BaAu2O4 (space group I41/a) was studied in r2SCAN+U, where its ΔE_f equals -1.30 eV atom⁻¹.

Within HSE06 hybrid DFT, KNb3O8 (potassium triniobate) (space group Pmmn, no. 59) is found to have a ΔE_f of -2.72 eV atom⁻¹.

Within r2SCAN+rVV10, ZrSe2S (space group P21/m, no. 11) is found to have a ΔE_f of -1.33 eV atom⁻¹.

Within r2SCAN meta-GGA, Sr3Hg2In9 (space group Immm, no. 71) is found to have a ΔE_f of -0.43 eV atom⁻¹.